According to RPBE, Al at the Σ5 (210)[001] symmetric tilt grain boundary in bcc Mo (1.13 solute atoms per nm²) (remark: the same calculation in r2SCAN missed its lab check) has a minimum segregation energy over all sites, relative to the most stable bulk Mo site (negative if bound) of -0.25 eV.